Simulation summary

MoOCl$_4$ adsorbed on the α-quartz SiO$_2$ (0001) surface (9.7 geminal silanols nm⁻²), associative (non-dissociative) adsorption at 0.70 nm⁻² by HSE06-D3//r2SCAN+rVV10 (remark: the same calculation in r2SCAN+rVV10 missed its lab check) -> adsorption energy (negative if bound) -0.81 eV
Mo(NtBu)2(NMe2)2 adsorbed on Si(100)-(2×1), with one Cl on each dimer atom, associative (non-dissociative) adsorption at 0.42 nm⁻² by RPBE-D3//r2SCAN+rVV10 (remark: not checked against measurements; the gap nearly closes, so it's sensitive to the cell and method) -> adsorption energy (negative if bound) -0.54 eV
chlorine adatom on the (110) surface of molybdenum by optB88-vdW//rev-vdW-DF2 (remark: the same calculation in rev-vdW-DF2 missed its lab check) -> adsorption energy (negative if bound) -4.37 eV, formation energy (against HCl(g) and H2(g)) -2.17 eV
hydroxylated monoclinic HfO$_2$($\bar{1}$11) with 2.3 terminal OH, 2.3 bridging OH and 2.3 H$_2$O per nm², with NH$_2$ adsorbed, associative (non-dissociative) adsorption at 0.76 nm⁻² by r2SCAN+rVV10 (remark: not checked against measurements) -> adsorption energy (negative if bound) -1.08 eV
SiMe3F adsorbed on hydroxylated α-Al2O3(0001), with 15.3 bridging OH per nm², associative (non-dissociative) adsorption at 0.73 nm⁻² by RPBE-D3//r2SCAN+rVV10 (remark: not checked against measurements) -> adsorption energy (negative if bound) -0.54 eV
SiMe2Cl2 adsorbed on hydroxylated anatase TiO2(001), with 4.7 terminal OH per nm², associative (non-dissociative) adsorption at 0.78 nm⁻² by RPBE-D3//r2SCAN+rVV10 (remark: not checked against measurements; the real surface's reconstruction is left out) -> adsorption energy (negative if bound) -0.35 eV
Ru(C2H5)Cp(CO)2 adsorbed on Ru(0001) precovered with 5.0 C2H5 per nm², in-plane cell area 1.59 nm² by rev-vdW-DF2 (remark: this method missed its lab check on clean surfaces; the layer rearranges into a higher form than its reference, and a lower one may exist; the search may have missed a lower arrangement of the layer) -> adsorption energy (negative if bound) -1.13 eV